Calculated properties

Bi2PdCs2 in Cmcm, no. 63
functional: HSE06
computed smallest direct gap: 1.30 eV

TaCu3Te2Se2 in Cmm2, no. 35, temperature: 300
functional: Boltzmann equation in PBEsol
average lattice thermal conductivity at room temperature from the Boltzmann transport equation (PBEsol): 4.66 W/(m·K)
smallest principal value of the PBEsol BTE lattice thermal conductivity tensor at room temperature: 4.39 W/(m·K)
PBEsol-BTE phonon thermal conductivity anisotropy factor (maximum/minimum) at room temperature: 1.11
mean relative phonon linewidth at room temperature (BTE, PBEsol): 1.34 %
relative contribution of phonon coherences to the lattice thermal conductivity at room temperature (BTE, PBEsol): 1.18 %